Computed values

AgLiO (I4/mmm, tetragonal) by HSE → calculated band gap 2.42 eV
CuIrBa₂Ge₂ (P2₁, monoclinic) by GGA-PBE → ρ 7.22 g cm⁻³, energy relative to competing phases -33 meV per atom, cohesive energy (E_coh) 4.20 eV/atom, density of states at the Fermi level 0.25 per eV per atom